First-principles data

We ran DFT-r2SCAN on SnHg4Se2Te3 (space group R3m) (remark: doubtful) and found that its density of states within about 0.2 eV of the Fermi level is 0.242 states/eV per atom. We ran rMS-RPBEl on FeHfPd₆ (space group P4/mmm) ((001) plane strained biaxially by -1.6%) and found that its density of states within about 0.2 eV of the Fermi level is 0.458 states/eV per atom, its spin polarisation near the Fermi level is -13.49 % and its largest spin moment on one atom is 3.481 μB. When Ag₇Ga₂ (space group P3̄m1) is calculated with DFT-r2SCAN, the density of states within about 0.2 eV of the Fermi level is 0.264 states/eV per atom. We ran WC on CoHfNiZr (space group F4̄3m) (at the lattice parameters of HfZrRuCo) and found that its density of states within about 0.2 eV of the Fermi level is 0.993 states/eV per atom, its mean Fermi velocity is 3.396 10⁵ m/s, its spin polarisation near the Fermi level is 4.35 % and its largest spin moment on one atom is 0.758 μB. We ran DFT-r2SCAN on Ag₂Hg₆Sr (space group Immm) (at the lattice parameters of SrMg₂Hg₆) and found that its density of states within about 0.2 eV of the Fermi level is 0.354 states/eV per atom. We ran DFT-HSE06 on Ag4InSn2Sb (space group I4/mmm) and found that its density of states within about 0.2 eV of the Fermi level is 0.436 states/eV per atom. We ran DFT-PBEsol on CoFeSi (space group P6₃/mmc) and found that its density of states within about 0.2 eV of the Fermi level is 1.043 states/eV per atom, its spin polarisation near the Fermi level is -43.41 % and its largest spin moment on one atom is 1.883 μB. When HfMn₂Nb (space group P4/mmm) is calculated with DFT-PBEsol, the density of states within about 0.2 eV of the Fermi level is 0.800 states/eV per atom, the mean Fermi velocity is 3.661 10⁵ m/s, the spin polarisation near the Fermi level is -14.17 % and the largest spin moment on one atom is 0.261 μB. We ran DFT-r2SCAN on Cu₂InRhSc₄ (space group R3̄m) (+4.5% [0001]/[11̄00] shear strain) and found that its density of states within about 0.2 eV of the Fermi level is 0.604 states/eV per atom, its energy relative to the unstrained cell is 4.458 meV/atom and its shear stress is 1.765 GPa. We ran DFT-PBEsol on O₆Rh₂Sr (space group P3̄1m) and found that its density of states within about 0.2 eV of the Fermi level is 0.873 states/eV per atom, its spin polarisation near the Fermi level is 14.37 % and its largest spin moment on one atom is 0.235 μB. When Cu₇Pt₂ (space group P3̄1m) is calculated with PBEsol+SOC, the density of states within about 0.2 eV of the Fermi level is 0.418 states/eV per atom. We ran optPBE-vdW on Hf3Pt (space group Pm-3n) and found that its density of states within about 0.2 eV of the Fermi level is 1.158 states/eV per atom. We ran r2SCAN-L on Al₃Cu₂IrZr₃ (space group P6̄2m) (P = 12 GPa) and found that its density of states within about 0.2 eV of the Fermi level is 0.749 states/eV per atom. We ran DFT-PBEsol on MoV2C (space group Cmcm) and found that its density of states within about 0.2 eV of the Fermi level is 0.515 states/eV per atom. We ran DFT-r2SCAN on AuLi₄ (space group I4/m) and found that its density of states within about 0.2 eV of the Fermi level is 0.338 states/eV per atom, its shear modulus (Hill average) is 11.95 GPa, its Young's modulus (Hill average) is 31.66 GPa, its elastic constant C11 is 43.67 GPa, its elastic constant C12 is 21.92 GPa and its elastic constant C13 is 23.46 GPa. When MgSn2Sb2 (space group R-3m) (on the lattice of MgSn2As2) is calculated with OFR2, the density of states within about 0.2 eV of the Fermi level is 0.267 states/eV per atom.